First-principles data

According to MS1, Bi substituting for Sb in LaRhNiSnSb (space group Cmme) (1 in 6) has a density of states N(E) averaged over approximately EF ± 0.4 eV of 0.553 states/eV per atom.
At the HISS level, Au13Cu3 (space group Amm2) shows a density of states N(E) averaged over approximately EF ± 0.4 eV of 0.227 states/eV per atom.
At the HSE06 level, Zn substituting for Al in MgLa3Al2 (space group P4/mmm) (1 in 8) shows a density of states N(E) averaged over approximately EF ± 0.4 eV of 0.575 states/eV per atom.
At the PBEsol level, a Pb substitutional on Ag (site 3 of 4) in CaMgAg6 (space group Pmm2) (on 1 of 24 sublattice sites) shows a density of states N(E) averaged over approximately EF ± 0.4 eV of 0.310 states/eV per atom.
According to r²SCAN, a Si substitutional on Ru in orthorhombic RuB2 (on 1 of 8 sublattice sites) has a density of states N(E) averaged over approximately EF ± 0.4 eV of 0.242 states/eV per atom.
According to PBEsol, MgPd2Cu (space group C2/m) has a density of states N(E) averaged over approximately EF ± 0.4 eV of 0.239 states/eV per atom.
At the r2SCAN-L level, Ti2WMoS8 (space group Pmm2) shows a density of states N(E) averaged over approximately EF ± 0.4 eV of 0.537 states/eV per atom.
At the SOGGA level, neutral B at an interstitial site in YCu11Zn (space group P-1) (26-site supercell) shows a density of states N(E) averaged over approximately EF ± 0.4 eV of 0.412 states/eV per atom.
At the HSE03 level, AuBi2As (space group R3m) shows a density of states N(E) averaged over approximately EF ± 0.4 eV of 0.383 states/eV per atom.
According to HSE06, a neutral S antisite on the P site in NiPS (space group Pca21) (24-site supercell) has a density of states N(E) averaged over approximately EF ± 0.4 eV of 0.453 states/eV per atom.
At the r2SCAN+SOC level, a Cd substitutional on Ag in Ca3Ag2Al7 (space group R-3m) (on 1 of 8 sublattice sites) shows a density of states N(E) averaged over approximately EF ± 0.4 eV of 0.356 states/eV per atom.
At the PBEsol level, neutral B at an interstitial site in ScHf2Al9 (space group P4/mmm) (24-site supercell) shows a density of states N(E) averaged over approximately EF ± 0.4 eV of 0.379 states/eV per atom.